Relaxed structures from a DFT study of the aqueous cleavage of the Sn-O bond of Sn(CH3)(OH)2-OSn(OH)2CH3 (a cluster model of a tin-oxo resist) by oxalic acid; 3 further explicit waters

They can include metastable forms and fragments. Learned potentials proposed many of the starting structures.

An intermediate (4 C, 18 H, 12 O and 2 Sn atoms, singlet), relaxed in B3LYP-D4 in a continuum of water:
36
pbc="F F F"
C 3.873 -1.724 -0.106
Sn 1.893 -1.02 -0.483
O 2.449 1.056 -0.992
O 1.778 -0.158 1.588
O -0.086 -0.315 -0.573
Sn -1.261 1.371 0.124
C -2.504 2.97 0.823
O -0.623 0.576 1.951
O 0.425 2.43 -0.479
O -4.445 -1.031 -1.256
C -3.493 -0.273 -1.064
O -2.869 -0.131 0.049
C -2.961 0.613 -2.246
O -1.943 1.347 -1.963
O -3.515 0.561 -3.343
O -1.057 -2.079 2.084
O 1.467 -1.575 -2.405
O 0.84 -2.759 0.44
H 4.407 -1.767 -1.065
H 3.805 -2.724 0.344
H 4.363 -1.023 0.581
H 2.689 1.174 -1.926
H 2.411 0.565 1.73
H -1.869 3.716 1.321
H -3.237 2.56 1.531
H -3.017 3.422 -0.038
H -0.447 -0.669 -1.402
H 0.536 3.263 0.004
H -0.862 1.137 2.706
H -0.983 -1.086 2.087
H 0.085 -2.523 1.082
H -1.926 -2.264 1.694
H 1.643 1.697 -0.796
H 2.156 -2.163 -2.753
H 0.852 0.2 1.838
H 1.427 -3.373 0.911

An intermediate (4 C, 18 H, 12 O and 2 Sn atoms, singlet), relaxed in B3LYP-D4 in a continuum of water:
36
pbc="F F F"
C -3.508 -1.581 -1.737
Sn -1.543 -0.871 -1.318
O -0.707 -2.743 -0.48
O -0.655 -1.132 -3.133
O 0.296 -0.129 -0.608
Sn 1.544 -0.282 1.142
C 3.079 -0.171 2.626
O 1.602 -2.246 0.474
O -0.175 -0.611 2.257
O 0.988 1.868 1.195
C 0.899 2.662 0.192
O 1.629 2.634 -0.818
C -0.252 3.677 0.265
O -1.345 3.288 -0.244
O -0.031 4.776 0.81
O -1.943 1.277 -1.757
O 3.035 0.386 -0.526
O -2.144 -0.254 0.743
H -4.231 -0.941 -1.215
H -3.659 -1.532 -2.824
H -3.585 -2.618 -1.384
H -1.271 -3.182 0.179
H 0.305 -1 -3.107
H 2.932 -1.007 3.323
H 2.981 0.79 3.149
H 4.057 -0.246 2.133
H 1.937 -2.849 1.157
H -0.2 -0.034 3.036
H 0.231 -2.625 -0.054
H 0.637 0.492 -1.271
H -1.656 1.54 -2.647
H -1.626 2.013 -1.123
H 2.751 1.316 -0.749
H 3.948 0.445 -0.198
H -2.932 -0.719 1.068
H -1.388 -0.392 1.444

The products' complex (4 C, 18 H, 12 O and 2 Sn atoms, singlet), relaxed in B3LYP-D4 in a continuum of water:
36
pbc="F F F"
C 4.259 1.307 0.879
Sn 2.253 0.74 0.46
O 1.834 0.929 -1.549
O 1.962 -1.245 0.116
O 0.833 2.123 0.887
Sn -1.869 -0.954 -1.2
C -3.635 0.205 -0.87
O 1.804 0.155 2.671
O 0.063 -1.988 -1.405
O -2.038 -3.525 2.119
C -1.851 -2.653 1.275
O -2.318 -2.661 0.075
C -0.979 -1.403 1.629
O -0.91 -0.505 0.724
O -0.406 -1.351 2.725
O -0.712 0.701 -2.019
O -1.206 2.902 -0.653
O -2.167 -1.975 -2.933
H 4.802 0.417 1.224
H 4.707 1.701 -0.043
H 4.24 2.078 1.662
H 2.032 1.822 -1.872
H 0.4 -2.027 -2.314
H -3.845 0.788 -1.776
H -3.456 0.872 -0.016
H -4.464 -0.483 -0.654
H 0.957 -0.373 2.75
H 0.834 -1.67 -0.802
H 2.499 -0.388 3.079
H 0.701 2.216 1.844
H -1.004 1.564 -1.59
H 0.297 0.7 -1.869
H -2.03 2.81 -0.15
H -0.48 2.655 -0.016
H 1.911 -1.763 0.934
H -3.019 -1.723 -3.322

The products' complex (4 C, 18 H, 12 O and 2 Sn atoms, singlet), relaxed in B3LYP-D4 in a continuum of water:
36
pbc="F F F"
C -4.295 1.254 0.578
Sn -2.246 0.758 0.339
O 3.692 0.096 1.754
O -0.794 -3.075 1
O -1.46 0.179 2.163
Sn 2.295 -0.432 0.376
C 2.757 -2.41 -0.285
O 0.769 -1.083 1.796
O -2.325 1.417 -1.953
O 2.896 1.823 -3.127
C 2.508 1.15 -2.176
O 3.236 0.753 -1.191
C 1.01 0.704 -2.104
O 0.729 -0.089 -1.138
O 0.201 1.121 -2.938
O 1.523 1.535 0.979
O -0.837 2.226 0.315
O -1.762 -1.026 -0.463
H -4.603 0.98 1.596
H -4.4 2.335 0.415
H -4.871 0.693 -0.17
H 4.292 -0.648 1.919
H -0.433 -3.709 0.363
H 3.095 -2.997 0.579
H 3.549 -2.346 -1.043
H 1.846 -2.847 -0.715
H -0.036 -0.48 1.974
H 0.338 -1.947 1.53
H -1.253 -2.383 0.449
H -1.45 0.907 2.804
H 0.567 1.802 0.707
H 1.617 1.719 1.927
H -0.833 2.747 -0.504
H -1.448 1.251 -2.392
H -2.975 0.903 -2.46
H -0.897 -0.882 -0.905

The reactants' complex (4 C, 18 H, 12 O and 2 Sn atoms, singlet), relaxed in B3LYP-D4 in a continuum of water:
36
pbc="F F F"
C -0.335 -3.867 1.893
Sn -0.434 -2.014 0.874
O 0.958 -2.655 -0.77
O -1.834 -1.476 -0.477
O 0.752 -0.453 1.086
Sn 0.333 1.488 0.881
C 0.482 3.592 0.592
O -1.302 1.145 -0.54
O 1.868 1.231 -0.864
O 1.042 -0.715 -2.454
C -0.048 -0.527 -3.092
O -0.962 -1.369 -3.214
C -0.24 0.863 -3.727
O 0.111 1.011 -4.916
O -0.755 1.753 -2.982
O -1.815 -1.08 2.388
O 2.14 1.604 2.361
O -0.996 1.319 2.478
H 0.109 -4.608 1.217
H -1.36 -4.144 2.173
H 0.287 -3.723 2.786
H 1.02 -1.943 -1.501
H -1.567 -1.694 -1.395
H -0.005 4.084 1.444
H -0.031 3.838 -0.346
H 1.544 3.866 0.539
H -1.598 -0.073 2.475
H 1.604 0.509 -1.508
H 0.718 -3.489 -1.208
H 1.975 2.034 -1.4
H -1.084 1.392 -1.509
H -2.76 -1.154 2.176
H 2.822 2.259 2.136
H 2.603 0.753 2.444
H -1.628 2.053 2.517
H -1.615 0.193 -0.556
